DFT results

bare (0001)-oriented ruthenium surface, C atom (in C2H5; bonded to 3 H and C; one of 2 alike) of the adsorbed product of the step ZnEt* → Zn* + Et* (earlier: ZnEt2 dissociates at its bond to Et), coverage 0.99 per nm² / r²SCAN ΔSCF on r²SCAN+rVV10 geometries (remark: not checked against measurements; the product may have lower forms) / C 1s binding energy plus adsorbate-free surface work function, minus the 1s binding energy of C bonded to 3 H and C in gaseous diethylzinc: -0.67 eV / initial-state part of the C 1s shift (relative to C bonded to 3 H and C in gaseous ZnEt2, after adding the adsorbate-free surface's work function): 1.68 eV / final-state (screening) part of the C 1s shift (relative to C bonded to 3 H and C in gaseous ZnEt2, after adding the adsorbate-free surface's work function): -2.35 eV
diamond-cubic Ge in Fd-3m, B migration by the interstitial mechanism, path: the lowest for long-range travel, charge +1 / hybrid DFT (HSE06) (remark: a rival form or path lies close; the same calculation in r2SCAN missed its lab check) / volume of migration, defined as +∂Em/∂p: -1.1 Å³ / biaxial strain sensitivity of the activation energy for migration, (001) plane, tension positive: 7 meV/% / smallest signed change in migration barrier per unit tensile strain over all orientations, uniaxial stress along [110]: -12 meV/% / highest change in migration barrier per unit tensile strain over all orientations, uniaxial stress along [110]: 18 meV/%